Simulation summary

amorphous HfO2 with 6.7 OH per nm², etch step *Hf + *OH + HF(g) + HF(g) → *Hf-F + HF(g) + H2O(g) (HF turning OH into H2O, with a second HF as the proton's relay), 1.19 nm² cell
functional: ωB97M-V//r²SCAN+rVV10
remark: not checked against measurements; a better way to the gas may need less; one patch of a glass that a learned potential made
desorption energy of both gaseous products: 1.96 eV